Computed values

zinc selenide in Pmmn, (010)-oriented surface, slab thickness = 12.3 Å by mBEEF (remark: doubtful: it includes the strain energy of another functional's geometry) → surface energy 0.20 J/m² [lab value: ZnSe (F-43m): surface energy 0.6 J/m² ((110) face, fracture energy, fracture experiments)]
selenium dioxide in P2_12_12_1 by HSE06+D3 → calculated widest gap near the Fermi level 4.789 eV, calculated gap between filled and empty levels 4.789 eV
Y2Fe2CSn2 in C2/m, (010)-oriented surface, slab thickness = 10.1 Å by hybrid DFT (HSE06) → net magnetic moment 0.66 μB per atom
NiFe2Hf3 in P4/mmm, point defect Pd_Ni, sublattice concentration 1/4 by HISS → density of states within about 0.4 eV of the Fermi level 0.373 states/eV per atom
SrPdPO5 in C2/c, neutral Li interstitial, 32-atom cell, from the pure elements by hybrid DFT (HSE06) (remark: doubtful: it includes the strain energy of another functional's geometry) → formation energy -3.25 eV
TiSn2S2Te3Se in Cm by PET-OMat-S (machine-learned potential) (remark: doubtful: it includes the strain energy of another functional's geometry) → formation energy -0.41 eV per atom
ZnRuSrP in P4/nmm, point defect V_Sr^{0}, 32 atoms per supercell by hybrid DFT (HSE06) → density of states within about 0.4 eV of the Fermi level 0.353 states/eV per atom
AlCuSTe in Cc, (010)-oriented surface, slab thickness = 7.9 Å by hybrid DFT (HSE06) → electron affinity 3.50 eV